Computed values

Compound & System & Functional & Interatomic distance of the Au-Au pair the load elongates most, at the ideal strength point [Å] & R_void,max at the highest stress, to the nearest nuclear center [Å] & Largest lateral slip between neighbouring atoms at the highest stress [Å] \\
\hline
fcc Au Σ9 (221)/[11̄0] symmetric tilt GB with Sn substituted for Au & GB coverage: 1 Sn/(0.51 nm²), loading: tension along the GB normal, T: 0 K, lateral lattice: fixed, bicrystal: 76 sites, min. width: 5.8 Å, GB spacing: 13 Å, strain reference: clean bicrystal length & r2SCAN & 3.69 & 2.4 & 0.4 \\